[DFT (r2SCAN)] CeGaO₃ (space group Pnma, no. 62): V/N = 11.7 A^3/atom
[DFT (r2SCAN)] Mo4PdAu (space group Pmma): formation energy per atom = 0.04 eV per atom
[r2SCAN+rVV10] Tm11Sb2Te20 (space group P2/m): V/N = 33.4 A^3/atom
[DFT (r2SCAN)] Sn₃Ta₅O₁₅ (space group P4bm, no. 100): crystallographic density Dx = 7.85 g/cm^3, ΔE vs. competing phases = 126 meV/atom, E_coh = 6.57 eV per atom, N(EF) = 0.22 per eV per atom
[DFT (r2SCAN)] La₂O₂(O₂) (space group P3₁21, no. 152), (01-13) surface: surface energy σ = 0.75 J m-2
[r2SCAN+rVV10] ordered RhIn₀.₈Al₀.₂ (space group C2/m, no. 12): crystallographic density Dx = 10.60 g/cm^3, ΔE vs. competing phases = 41 meV/atom, E_coh = 4.96 eV per atom, N(EF) = 0.34 per eV per atom
[DFT (r2SCAN)] Ca7GeTe8F48 (space group R3m), (10-11) surface: surface energy σ = 0.16 J m-2
[hybrid DFT (HSE06)] AuV₁₃Mo₁₄O₇₇ (space group R3, no. 146): bandgap calculated with spin–orbit coupling (SOC) = 2.34 eV
[DFT (r2SCAN)] Zr₄O₅N₂ (space group Amm2, no. 38), (302) surface: surface energy σ = 1.00 J m-2
[DFT (r2SCAN)] Hf₇IO₁₆ (space group P1, no. 1), no spin: calculated band-gap energy = 2.24 eV
[DFT (r2SCAN)] ThUPt₂ (space group Pmmn, no. 59): rigidity modulus = 28 GPa, modulus of elasticity in tension = 77 GPa
[r2SCAN+rVV10] MgAl₆As₄Se₄ (space group F-43m, no. 216): V/N = 24.0 A^3/atom
[DFT (r2SCAN)] MnGaN₂ (space group I-42d, no. 122) (remark: the magnetic order is undecided): largest atomic magnetic moment = 3.09 Bohr magnetons, spontaneous magnetization = 0.00 T, abs(P(EF)) = 0.00 %
[r2SCAN+rVV10] Pt₄CuAg₃ (space group P2/m, no. 10): V/N = 15.2 A^3/atom
[DFT (r2SCAN)] Rb₃Ta₂As₄O₁₂I (space group R-3, no. 148): rigidity modulus = 20 GPa, modulus of elasticity in tension = 47 GPa
[DFT (r2SCAN)] La₆Rh₅ (space group P-31c, no. 163): crystallographic density Dx = 7.54 g/cm^3, ΔE vs. competing phases = 12 meV/atom, E_coh = 5.37 eV per atom, N(EF) = 0.52 per eV per atom